DFT results

At the r2SCAN meta-GGA level, orthorhombic MoOs3 in Pmmn shows a density of 19.25 g/cm^3, an average nearest-neighbour interatomic distance of 2.695 angstrom, a length of lattice vector a of 4.366 angstrom, a lattice constant b of 5.508 angstrom, a cell length c of 4.783 angstrom and a Mo-site bond length averaged over the 12 nearest neighbours of 2.732 angstrom.

According to DFT (PBEsol), tetragonal Sc2Pt9Ga in P4/mmm has a second-order elastic constant C33 of 334.2 GPa, a second-order elastic constant C44 of 118.8 GPa, a Hill-averaged Poisson ratio of 0.317, a longitudinal wave velocity of the polycrystalline aggregate of 4.579 km/s, a speed of sound (shear waves, polycrystal) of 2.372 km/s and a θD^el of 319.2 K.